formula & symmetry & system & observed & functional & remark & result \\
\hline
CoCu$_{2}$ & P$\bar{3}$m1 & - & - & LAK & - & formation energy 0.1 eV/atom \\
CoNi2Ge4 & R-3m & - & - & vdW-DF2 & doubtful: it includes the strain energy of another functional's geometry & formation energy 0.1 eV/atom \\
dicalcium stannate (Ca$_{2}$SnO$_{4}$) & I4/mmm & - & Ca2SnO4 (Pbam): band gap 5.05 eV & HSE06 & - & computed band gap 4.6 eV \\
TaCo & Pm$\bar{3}$m & -2% biaxial strain in the (001) plane & - & SOGGA & not the ground state & orbital moment of the most magnetic element 0.077 μB; mean in-plane stress, positive in tension 2.559 GPa \\
Cu$_{2}$CdGeTe$_{4}$ & I$\bar{4}$ & - & - & vdW-DF2 & - & volume 33 Å³/atom \\
PAt3 & R-3 & +1.5% biaxial strain in the (0001) plane & - & rev-vdW-DF2 & doubtful & mean electron effective mass 0.31 m_e \\
Y6AsS4 & Cmcm & - & - & PBEsol & - & volume 22 Å³/atom \\
Ti4Mn3Ru & Pmmm & -1.6% biaxial strain in the (001) plane & - & PBEsol & - & longest distance from Ru to its first shell of neighbours 2.628 Å; strain normal to the (001) plane 1.623 % \\
W2MoCo2Si4 & P3m1 & - & - & PBEsol & - & lowest optical phonon at the zone centre (negative if imaginary) 82.59 cm⁻¹ \\
TaMnIr$_{2}$ & Pmmm & -0.75% biaxial strain in the (001) plane & - & PBEsol & not the ground state & density of states within about 0.4 eV of the Fermi level 0.805 states/eV per atom; largest spin moment on one atom 2.066 μB; energy relative to the unstrained cell 2.449 meV/atom; mean in-plane stress, positive in tension -3.530 GPa \\
MnAc$_{2}$O$_{4}$ & I4/mmm & - & - & PBEsol & - & formation energy -2.8 eV/atom \\
zircon-type lanthanum orthovanadate & - & +2% uniaxial strain along [100] & - & optB88-vdW & - & mean electron effective mass 1.26 m_e \\